crystal; space group; functional; result
Nb3W3C5; Cm; PBEsol; average distance from Nb to its 5 nearest neighbors 2.193 Å
tantalum niobium tungsten carbide TaNb2W3C5; Cm; r2SCAN; "average distance from Nb to its 5 nearest neighbors 2.223 Å; average distance from Ta to its 5 nearest neighbors 2.173 Å"
tantalum niobium oxide TaNbO5; P2/m; PBE; average distance from Nb to its 5 nearest neighbors 1.936 Å
tantalum niobium vanadium oxide Ta2NbVO10; Pm; PBE; "average distance from Nb to its 5 nearest neighbors 1.935 Å; average distance from V to its 5 nearest neighbors 1.825 Å"